Sr₂Zn₅Al₅ (Pmmm) | linear response in r2SCAN | dimensionless e-ph coupling constant: 0.42
V₂RuN (P6₃/mmc) | linear response in r2SCAN | dimensionless e-ph coupling constant: 0.50
VMoB₂ (Amm2) | linear response in r2SCAN | dimensionless e-ph coupling constant: 0.43
cubic perovskite ScRh₃B | linear response in r2SCAN | dimensionless e-ph coupling constant: 0.32
LaAg₂Zn₃ (P6/mmm) | linear response in r2SCAN | dimensionless e-ph coupling constant: 0.59
YMoN₂ (Pnma) | linear response in r2SCAN | dimensionless e-ph coupling constant: 0.12
Tb₄N₃ (I4/mmm) | linear response in r2SCAN | dimensionless e-ph coupling constant: 0.34
rock-salt ZrN (Fm-3m), spin-orbit: if heavy | linear response in r2SCAN | dimensionless e-ph coupling constant: 0.84 [experiment: electron–phonon coupling constant 0.67]
Ca₂Ru₅Ga₉ (I4/mmm) | linear response in r2SCAN | dimensionless e-ph coupling constant: 0.22
Ti₄TaN₅ (I4/m) | linear response in r2SCAN | dimensionless e-ph coupling constant: 0.92
Sc₄AsSe₃ (I4/mmm) | linear response in r2SCAN | dimensionless e-ph coupling constant: 0.38
D019 Mg₀.₂₅Cd₀.₇₅ | linear response in PBEsol | dimensionless e-ph coupling constant: 0.37 [experiment: electron–phonon coupling constant 0.33 (ordered hcp, approximate, from point-contact EPI function, point-contact spectroscopy)]
Tc₂Si (Pnma), spin-orbit: if heavy | linear response in r2SCAN | dimensionless e-ph coupling constant: 0.84
Ti8ON7 (Fm-3m) | linear response in r2SCAN | dimensionless e-ph coupling constant: 0.66
Ba₃O₂Cl (P3̄m1) | linear response in r2SCAN | dimensionless e-ph coupling constant: 0.49
ZrNbC₂ (R3̄m), spin-orbit: if heavy | linear response in r2SCAN | dimensionless e-ph coupling constant: 0.64
CaRu₂As₂ (I4/mmm) | linear response in r2SCAN | dimensionless e-ph coupling constant: 0.27
Mg4Ag5In (P4/mmm) | linear response in r2SCAN | dimensionless e-ph coupling constant: 0.32
Sr₃Ga₃Al (Imm2), spin-orbit: if heavy | linear response in r2SCAN | dimensionless e-ph coupling constant: 0.51
La₃HgO₂ (Immm) | linear response in r2SCAN | dimensionless e-ph coupling constant: 0.53
Ti₄TaC₄ (I4/m) | linear response in r2SCAN | dimensionless e-ph coupling constant: 0.47
Pd₆Cd₂H (Fm3̄m) | linear response in r2SCAN | dimensionless e-ph coupling constant: 0.31
Ga4Se3S2 (C2/m) | linear response in r2SCAN | dimensionless e-ph coupling constant: 0.61
Sc₂Ni₂Cd₃ (Cmmm) | linear response in r2SCAN | dimensionless e-ph coupling constant: 0.37